DFT results

r²SCAN+D4 predicts that GeAs in #186 has an exfoliation energy of 19.8 meV/Å².
vdW-DF3-opt2 gives BeCl2 in P-3m1 an exfoliation energy of 16.5 meV/Å².
r²SCAN+D4 gives AuAsTe in #29 an exfoliation energy of 23.8 meV/Å².
r²SCAN+rVV10 gives Zn2P2S6 in #5 an exfoliation energy of 15.8 meV/Å².
r²SCAN+rVV10 predicts that Sr3Sb2Te2S4 in R-3m has an exfoliation energy of 18.6 meV/Å².
r²SCAN+D4 predicts that Sb2Te2Se in P-3m1 has an exfoliation energy of 15.1 meV/Å².